DFT results

RuCl₄ on the (0001) surface of ruthenium precovered with 9.8 oxygen atoms per nm², supercell area of 1.02 nm² / rev-vdW-DF2 / shortest bond from adsorbate Ru to surface Ru 2.51 Å / shortest bond from adsorbate Cl to surface Ru 2.36 Å / longest Ru-Cl bond length within the adsorbate 2.43 Å